Simulation summary

r2SCAN run on Sc2MnSnC in P4/mmm finished: ε2^inter(3 eV) = 14, ε2^inter(5 eV) = 7.9